Calculated properties

When CCHCCHCHCC* → CCHCHCCHC* + C* on Ru(0001) is calculated with rev-vdW-DF2, the breaking C–C bond length in the transition state is 1.97 Å, the abs(ν_imag) at the TS, rigid slab is 383 cm^-1, the q_ads(TS), net Bader charge is -1.70 e and the E_ZPE(TS) − E_ZPE(IS) is -0.07 eV.